DFT results

Task: estimate the DFT (r2SCAN) result for Sc4InSnN in Cmcm.
Answer: plasma frequency 0.79 eV, root-mean-square Fermi velocity 2.38 ×10⁵ m/s, ρ$_{0}$ × λ 203 ×10⁻¹⁶ Ω m², lowest Drude plasma frequency 0.69 eV, largest principal plasma frequency 0.93 eV and resistivity–mean free path product along the best axis 162 ×10⁻¹⁶ Ω m²

Q: What does DFT (r2SCAN) give for Ni$_{12}$Al$_{3}$Si in No. 123 (remark: metallic, and in good metals electrons carry most of the heat)?
A: The Pugh's ratio B/G is 2.02, the longitudinal elastic wave velocity (v$_{l}$) is 6.70 km s⁻¹, the v$_{t}$ is 3.66 km s⁻¹, the average sound velocity is 4.08 km s⁻¹, the Θ$_{D}$ is 549 K and the κ$_{ph}$,min is 1.6 W/(m·K).

Q: What does DFT (r2SCAN) give for Ag$_{2}$HgRhF$_{8}$ in No. 10?
A: The site-averaged Rh spin moment (incl. induced contributions) is 0.99 μ_B.

Q: What does DFT (r2SCAN) give for MoCrMn$_{4}$ in No. 216?
A: The reflectivity at 450 nm is 57 %, the reflectivity at 550 nm is 57 %, the reflectivity at 633 nm is 57 % and the reflectivity at 650 nm is 57 %.

Task: estimate the r²SCAN+U result for SrNbV$_{2}$O$_{8}$ in No. 164.
Answer: μ$_{0M}$ 0.064 T and P(E$_{F}$) 100 %

Q: What does DFT (r2SCAN) give for Y$_{5}$Rh$_{6}$In in No. 71?
A: The PDOS(E$_{F}$) of yttrium 4d orbitals per eV per atom of Y is 0.30, the PDOS(E$_{F}$) of rhodium 4d orbitals per eV per atom of Rh is 0.34, the PDOS(E$_{F}$) of indium 5s orbitals per eV per atom of In is 0.048 and the PDOS(E$_{F}$) of indium 5p orbitals per eV per atom of In is 0.30.

Task: estimate the DFT (r2SCAN) result for Sc$_{8}$CoSn$_{2}$ in No. 71.
Answer: ρλ along the worst axis 31.0 ×10⁻¹⁶ Ω m² and transport spin polarization -5 %

Task: estimate the DFT (r2SCAN) result for Fe2Ni3Ir5 in C2/m.
Answer: ρλ along the worst axis 19.4 ×10⁻¹⁶ Ω m²

Task: estimate the r²SCAN+U result for K$_{2}$HgUCl$_{6}$ in No. 146.
Answer: net magnetization 0.20 μ_B/atom

Task: estimate the DFT (r2SCAN) result for KCO$_{2}$N$_{5}$ in No. 14.
Answer: elastic stiffness C11 23.0 GPa, elastic stiffness C12 15.1 GPa, elastic stiffness C13 15.6 GPa, elastic stiffness C22 22.8 GPa, elastic stiffness C23 9.2 GPa and elastic stiffness C33 22.6 GPa

Q: What does r²SCAN+U shifted to the HSE06 gap give for InSnMoO$_{6}$ in No. 102?
A: The zero-frequency electronic refractive index is 2.28, the electronic contribution to the dielectric constant is 5.18, the index of refraction at 589 nm is 2.41, the long-wavelength refractive-index anisotropy is 0.090, the birefringence at a wavelength of 589 nm is 0.097 and the direct absorption onset at α = 1 μm⁻¹ is 3.18 eV.

Q: What does r²SCAN+rVV10 give for Rb3NaS2 in Ibam?
A: The per-atom electron population of the occupied Rb(4p) states is 6.0, the Rb 4p-band center vs. VBM (occupied states) is -10.76 eV, the per-atom electron population of the occupied S(3p) states is 5.4 and the S 3p-band center vs. VBM (occupied states) is -0.42 eV.

Q: What does DFT (r2SCAN) give for MgAg$_{2}$Au$_{5}$ in No. 139?
A: The bulk modulus B$_{0}$ is 127 GPa.

Q: What does r²SCAN+rVV10 give for C4H3BrO4 in P-1?
A: The heat of formation is -0.66 eV/atom.

Q: What does r²SCAN+rVV10 give for C$_{26}$H$_{38}$Ge$_{2}$N$_{4}$ in No. 2?
A: The average electron effective mass is 2.10 m₀.

Task: estimate the DFT (r2SCAN) result for ScTiIn in No. 63.
Answer: V$_{zz}$(Sc) 1.11 ×10²¹ V/m², EFG asymmetry parameter η at the Sc site 0.51, abs(C$_{Q}$) for Sc 5.93 MHz, max. NQR freq. (Sc) 1.24 MHz, V$_{zz}$(Ti) -1.97 ×10²¹ V/m² and EFG asymmetry parameter η at the Ti site 0.73